r2SCAN gives WRu3 (space group P63/mmc) a basal-plane ρ_e-ph at room temperature of 37.08 μΩ cm, a phonon-limited electrical resistivity ρ_c at room temperature of 19.41 μΩ cm, an electron-phonon interaction constant lambda of 0.885 and an electronic MFP λ_e (T = 300 K) of 3.338 nm. PBEsol predicts that AlCoIrNi (space group Pmmm) has an atomic volume of 12.0 A^3/atom. r2SCAN gives InSeO3F (space group P21/m) a lattice parameter along the a axis of 4.236 Å, a b-axis lattice constant of 6.757 Å, a unit-cell parameter c of 6.333 Å, a mass density of 4.801 g cm⁻³, a nearest-neighbor distance averaged over all atoms of 1.836 Å and a ∠(a, c) of the conventional cell of 95.66 °. PET-OMat-S (machine-learned potential) gives CaCu5 (space group F-43m, No. 216) an atomic volume of 14.6 A^3/atom. PBEsol gives Mn4Zn3GaSi4 (space group Amm2) (on the lattice of Mn4Zn3GaGe4) (remark: without LO-TO splitting) an ω_max(Γ) of 345 1/cm. HSE06 predicts that Ti3GeTe8 (space group P2) has an enthalpy of formation of -0.47 eV per atom. PET-OMat-S+D3(BJ) (machine-learned potential) gives S (space group P3221, No. 154) (uniaxially strained by +0.75% along [0001]) a strain energy E_s of 0.527 meV atom⁻¹ and a σ_uniaxial (tensile > 0) of 0.956 GPa. PBEsol gives Mn2NiSn (space group F-43m, No. 216) (remark: not the ground state; doubtful: the cells may be in different spin or electronic states, so their differences needn't come from the stated change; without LO-TO splitting) an ω_max(Γ) of 236 1/cm. PET-OMAD-S (machine-learned potential) predicts that Mg3Hf2Zr4In3 (space group P-1, No. 2) has an enthalpy of formation of -0.18 eV per atom. BLYP gives Au2AgZn (space group P4/mmm) (at 3 GPa) a density of states N(E) averaged over approximately E_F ± 0.2 eV of 0.283 states/eV per atom and a mean magnitude of the group velocity on the Fermi surface of 11.03 10⁵ m/s. HSE06 gives PdNiIn (space group P4/nmm) a minimum optical phonon frequency ω_min at the Γ point (imaginary modes negative) of 61.19 1/cm. HSE06 predicts that CsPbBiCl6 (space group P312) has a calculated bandgap energy of 4.46 eV. r2SCAN predicts that TaZn2 (space group I4/mmm, No. 139) has an atomic volume of 15.0 A^3/atom. r2SCAN predicts that SrGeF6 (space group Fm-3m, No. 225) has an atomic volume of 18.7 A^3/atom. PBEsol gives BaCuSi2 (space group R-3m, No. 166) (remark: without LO-TO splitting) an ω_max(Γ) of 297 1/cm. PBEsol predicts that Mg2CdZnTe4 (space group Cm, No. 8) (uniaxially strained by +0.75% along [010]) has a static relative permittivity of 9.6. r2SCAN predicts that Y3Sc2InN6 (space group C2/m) (remark: doubtful) has a one-third of the trace of the high-frequency dielectric tensor of 8.668 and a mean long-wavelength refractive index of 2.944. HSE06 predicts that Sn2PtS3Se3 (space group Cm, No. 8) has a calculated minimum vertical band gap of 1.874 eV. HSE06 gives Cs2AuPbF6 (space group Fm-3m, No. 225) an atomic volume of 20.4 A^3/atom. LDA predicts that B4AsP3 (space group Cm, No. 8) has an enthalpy of formation of -0.32 eV per atom. PBEsol gives NaGeP (space group P63mc, No. 186) a CBM effective mass of 0.26 m0. HSE06 predicts that CaMg5As4 (space group P-3m1, No. 164) has an enthalpy of formation of -0.90 eV per atom. HSEsol predicts that WPt (space group P4/nmm, No. 129) (remark: without LO-TO splitting) has an ω_max(Γ) of 233 1/cm. r2SCAN gives KAgC2N2 (space group C2/m, No. 12) a one-third of the trace of the high-frequency dielectric tensor of 2.382 and a mean long-wavelength refractive index of 1.543. In experiments on KAgC2N2 (P-31c), the refractive index is 1.63 (at 589 nm, along c, 298 K).